Calculated properties

Calculations on CoInTeO$_6$ [P312, #149] with r2SCAN+U yield an effective e$_{33}$ along the optimum direction of 0.17 C/m2, an effective d$_{33}$ along the optimum direction of 0.8 pC/N, a largest shear component of the piezoelectric strain tensor of 2.8 pC/N, a magnitude of the piezoelectric charge constant under hydrostatic pressure of 0.0 pC/N, a longitudinal piezoelectric g constant maximised over direction of 8.4 mV m/N and a largest squared thickness coupling factor of 0.1 %.